Formula & System & Theory & Remark & Shortest N-Ta bond distance [Å] & Maximum bond distance r$_{max}$(N–Ta) [Å] \\
\hline
bare cubic TaN(100), distorted & surface N atom (bonded to 5 Ta; level with the surface's top heavy atom; one of 4 alike) & r2SCAN+rVV10 & the thin slab distorts; the surface is metastable, as it has a lower form & 2.15 & 2.69 \\